DFT results

monoclinic ZrO2, Cl–vacancy pair moving on the O sublattice, +1 charge state / HSE (remark: At the highest saddle the closed shell isn't the lowest electronic state; this method missed its lab check) / migration barrier (within the (1 0 0) plane) 2.64 eV